1. Ta5NbN6 (R3), at 3 GPa: MACE-MPA-0 (machine-learned potential) (remark: doubtful: it relaxed to a cell whose proportions differ from the given one's by over 8%) average volume per atom 12.5 Å3/atom